[HSE] Zn2SnO4 (P4122), interstitial K, with the pure elements as reservoirs (remark: a lower state may be missing; not checked against measurements): midgap formation energy = 1.32 eV, most stable charge state with the Fermi level at midgap = 1 e, formation energy at the VBM for charge state +1 = -0.34 eV
[rev-vdW-DF2 with HSE06 band edges] ferroelectric LiTaO3 (R3c, No. 161), Hf_Li, using elemental reference phases for the atomic chemical potentials (remark: not checked against measurements): midgap formation energy = -4.17 eV, most stable charge state with the Fermi level at midgap = 3 e
[r²SCAN with HSE06 band edges] periclase (MgO), Pt_i, using elemental reference phases for the atomic chemical potentials (remark: a lower state may be missing; not checked against measurements): midgap formation energy = 10.53 eV, most stable charge state with the Fermi level at midgap = 0.00 e
[r²SCAN with HSE06 band edges] hexagonal La2O3 (P-3m1, No. 164), Zn_i, best-case growth conditions for incorporation, μ_Zn = 0 eV with the elemental standard state as zero (remark: a lower state may be missing; not checked against measurements): midgap formation energy = 2.33 eV
[r²SCAN+rVV10 with HSE06 band edges] rhombohedral Sb2Te3, C_i, using elemental reference phases for the atomic chemical potentials (remark: an unsure finite-size correction; a lower state may be missing; not checked against measurements): midgap formation energy = 3.36 eV, most stable charge state with the Fermi level at midgap = -2 e
[HSE] GaAl7N8 (Cm, No. 8), Be_Ga, chemically ordered alloy, elemental reservoirs (Δμi = 0 for all species) (remark: not checked against measurements): midgap formation energy = -0.08 eV, most stable charge state with the Fermi level at midgap = -1 e, formation energy at the VBM for charge state 0 = 1.51 eV, formation energy at the VBM for charge state -1 = 2.54 eV
[HSE] zinc-blende GaP (F-43m), Sb on P's site, with the pure elements as reservoirs (remark: not checked against measurements): midgap formation energy = 1.17 eV, most stable charge state with the Fermi level at midgap = 0.00 e, formation energy at the VBM for charge state 0 = 1.17 eV
[rev-vdW-DF2 with HSE06 band edges] HfZrO4 (P21, No. 4), In_Zr, chemically ordered alloy, elemental reservoirs (Δμi = 0 for all species) (remark: not checked against measurements): midgap formation energy = 5.95 eV, most stable charge state with the Fermi level at midgap = -1 e
[r²SCAN with HSE06 band edges] ZnInGaO4 (R3m, No. 160), Ti_i, using elemental reference phases for the atomic chemical potentials (remark: a lower state may be missing; an unsure finite-size correction; the guest may have taken a host atom's site; not checked against measurements): midgap formation energy = -4.96 eV, most stable charge state with the Fermi level at midgap = 4 e
[r²SCAN with HSE06 band edges] zinc-blende CdS, H_i, using elemental reference phases for the atomic chemical potentials (remark: not checked against measurements): midgap formation energy = 0.49 eV, most stable charge state with the Fermi level at midgap = 1 e
[rev-vdW-DF2 with HSE06 band edges] As2Se3 (C2/m, No. 12), Ru_i, using elemental reference phases for the atomic chemical potentials (remark: a lower state may be missing; not checked against measurements): midgap formation energy = 0.82 eV, most stable charge state with the Fermi level at midgap = 2 e
[HSE] hexagonal BN, vanadium-on-B substitution, using elemental reference phases for the atomic chemical potentials (remark: a hybrid suits this metal reservoir poorly; not checked against measurements): midgap formation energy = 3.46 eV, most stable charge state with the Fermi level at midgap = 0.00 e, formation energy at the VBM for charge state +2 = 1.21 eV, formation energy at the VBM for charge state +1 = 1.44 eV, formation energy at the VBM for charge state 0 = 3.46 eV, formation energy at the VBM for charge state -1 = 8.05 eV